When Tl2Mg(CO3)2 [R-3m] is calculated with r2SCAN, the enthalpy of formation is -1.67 eV/atom.

We ran r2SCAN+rVV10 on alpha-MgCl2 [R-3m] and found that its enthalpy of formation is -2.23 eV/atom. In experiments on it, the formation enthalpy is -641.32 kJ/mol, or -2.2156 eV/atom (298.15 K).

We ran r2SCAN on W5SiB2 [#140] and found that its enthalpy of formation is -0.27 eV/atom.

We ran r2SCAN on LaPt2Sn2 [#129] and found that its enthalpy of formation is -0.98 eV/atom.